DFT results

monoclinic MgHg2ZnO4 (Cm) was studied in r²SCAN, where its formation energy equals -1.22 eV atom⁻¹.

tetragonal Au5Cu3 (P4/mmm) was studied in PET-OMAD-S (machine-learned potential), where its formation energy equals -0.05 eV atom⁻¹.

tetragonal ordered Sn0.5Ge0.5As (I-42d) was studied in PET-OMAD-S (machine-learned potential) (remark: doubtful: it relaxed to a cell whose proportions differ from the given one's by over 8%), where its formation energy equals 0.13 eV atom⁻¹.

rhombohedral Al4PAs2Sb (R3m) was studied in SCAN, where its formation energy equals -0.49 eV atom⁻¹.

Within r²SCAN, tetragonal RbMgAgTe2 (I-4m2) is found to have a formation energy of -0.92 eV atom⁻¹.

Within DFT-LDA, LiYAuAl (F-43m) is found to have a formation energy of -0.71 eV atom⁻¹.

orthorhombic Cd2HgZnS4 (Pmm2) was studied in PBEsol+D3(BJ), where its formation energy equals -0.63 eV atom⁻¹.

trigonal Ti5NbC3 (P31m) was studied in HSE, where its formation energy equals -0.74 eV atom⁻¹.

Within SCAN, Heusler TaRu2Al (Fm-3m) is found to have a formation energy of -0.92 eV atom⁻¹.

trigonal Cu2HfP2 (P-3m1) was studied in HSE (remark: doubtful: it includes the strain energy of another functional's geometry), where its formation energy equals -0.72 eV atom⁻¹.

K2LiScBr6 (I4/m) was studied in r²SCAN, where its formation energy equals -2.05 eV atom⁻¹.

V3Te2 (I4/mmm) was studied in r2SCAN+rVV10, where its formation energy equals -0.25 eV atom⁻¹.